Computed values

Compound	Space group	System	Method	Remark	c-axis component of the lattice thermal conductivity tensor at room temperature [W/(m·K)]
HfSiC2	P3m1, #156	uniaxial [1-100] strain of +3%	PBEsol	doubtful	25.93